First-principles data

Task: estimate the B2GP-PLYP-D3(BJ)//ωB97X-D3(BJ) result for the gas-phase dissociative ionization e⁻ + IrMe(CO)4 → IrMe(CO)3 + CO⁺ + 2 e⁻ (remark: not checked against measurements).
Answer: thermochemical threshold energy at 0 K 15.00 eV